Calculated properties

Compound & Symmetry & Case & Functional & Result \\
\hline
Fr$_{2}$PoCl$_{4}$Br$_{2}$ & I4/mmm & - & HSE & calculated minimum direct band gap 4.130 eV \\
(100) BaMgBiH surface & P4/nmm & 7.1 Å film & r²SCAN & calculated minimum direct band gap 1.113 eV \\
Hf$_{5}$S$_{5}$Se$_{3}$Te$_{2}$ & Cm & isolated sheet, 1 layer & HSE06+D3 & calculated minimum direct band gap 0.831 eV \\
SrTl2O2 & R-3m & - & HISS & calculated minimum direct band gap 2.889 eV \\
TiP$_{2}$O$_{6}$F$_{2}$ & P-3m1 & isolated sheet, 1 layer & HSE06+D3 & calculated minimum direct band gap 4.156 eV; harmonic mean of the directional hole effective masses 1.226 mₑ \\
(110) CaC$_{4}$O$_{4}$ surface & I4$_{1}$/amd & 7.3 Å film & r²SCAN & calculated minimum direct band gap 3.791 eV \\
(010) Hg$_{3}$SSe$_{2}$ surface & Cc & 19.3 Å film & HSE & calculated minimum direct band gap 0.639 eV \\
InGaSe3 & Cc & - & GGA-PBEsol & calculated minimum direct band gap 0.764 eV \\